First-principles data

Q: What does r2SCAN+rVV10 give for oxygen vacancy (V_O) close to the interface between amorphous La2O3 and amorphous SiO2 (1.2 Å into the amorphous SiO2 from interface 1, total charge 0, reaction: Si-Si + a free H atom → Si• + H-Si, or a bridge of H) (remark: one path at one site in one model; may include a change elsewhere in the stack; the start is hardly a minimum; not checked against measurements)?
A: The reactant-state energy relative to the neutral site and a H atom in vacuum is -0.18 eV.

Q: What does DFT-r2SCAN give for an O vacancy close to the SiO2/Al0.25Ga0.75N interface for the two polar orientations of Al0.25Ga0.75N (3.0 Å into the amorphous SiO2 from interface 1, the metal face, (0001), of Al0.25Ga0.75N against SiO2, total charge 0, reaction: Si-Si + a free H atom → Si• + H-Si, or a bridge of H) (remark: one path at one site in one model; not checked against measurements)?
A: The reactant-state energy relative to the neutral site and a H atom in vacuum is -0.06 eV, the transition-state energy referenced to the bare neutral site and an isolated H atom is 0.09 eV and the EFS relative to neutral site + free H atom is -0.75 eV.

Task: estimate the RPBE result for regular Si-O bond near the a-Al2O3/a-SiO2 interface (0.4 Å into the amorphous Al2O3 from interface 1, total charge 0, reaction: among the atoms of Si-O + a free H atom, a step that breaks Al-O, Al-O and Al-O and forms Al-O and O-H) (remark: one path at one site in one model; not checked against measurements).
Answer: reactant-state energy relative to the neutral site and a H atom in vacuum 0.16 eV and EFS relative to neutral site + free H atom 0.99 eV

Task: estimate the RPBE result for O-vacancy defect near the interface between GeO2 and Ge(001) (5.1 Å into the amorphous GeO2 from interface 2, total charge 0, reaction: Ge-Ge + a free H atom → Ge• + H-Ge, or a bridge of H) (remark: one path at one site in one model; the start was held apart, and is no minimum; may include a change elsewhere in the stack; not checked against measurements).
Answer: reactant-state energy relative to the neutral site and a H atom in vacuum 0.15 eV